Computed values

According to PBEsol ΔSCF on r²SCAN+rVV10 geometries, a surface Ru atom (bonded to 6 Al and 4 Ru, and to Si of the adsorbate; level with the adsorbate-free surface's top heavy atom) beside reacted SiCl4 (split into Cl2Si (on Ru) and 2 × Cl (on Al and Ru)) on bare RuAl(110) (coverage 1.00 per nm²) (remark: its lab check passed, but had no case like this; its calibration, in a metal, may not carry over; other products may be lower) has an EB(Ru 3d5/2) (EF = 0, calibrated to one experimental line) of 279.01 eV.
At the RPBE ΔSCF on r²SCAN+rVV10 geometries level, a surface Ru atom (bonded to 9 Ru, and to O of the adsorbate; 0.1 Å above the adsorbate-free surface's top heavy atom) beside intact adsorbed HCOOH on pristine Ru(0001) (0.99 nm⁻² coverage) (remark: at best metastable, as a reacted form is lower) shows an EB(Ru 3d5/2) (EF = 0, calibrated to one experimental line) of 279.85 eV and a binding energy offset of the ruthenium 3d5/2 photoemission peak from the substrate's own peak of -0.15 eV.
According to PBEsol ΔSCF on r²SCAN+rVV10 geometries, a Ru atom (bonded to 8 C) of intact adsorbed RuCpEt(CO)2 on amorphous Al₂O₃ surface with OH at an areal density of 7.2 nm⁻² (0.90 nm⁻² coverage) (remark: its lab check passed, but had no case like this; one small patch, and a learned potential made the glass; the surface is metastable, as it has a lower form; its calibration, in a metal, may not carry over; less sure for a transition metal in a compound) has an EB(Ru 3d5/2) (adsorbate-free surface E_vac = 0, calibrated to one experimental line) of 286.97 eV.